{"compound": "Ag3AuC4N4S4", "space_group": "P1", "method": "AM05", "remark": "doubtful: it includes the strain energy of another functional's geometry", "excess enthalpy over a mechanical mixture of C2/c AgCNS and C2/c AuCNS [meV atom⁻¹]": 2.101}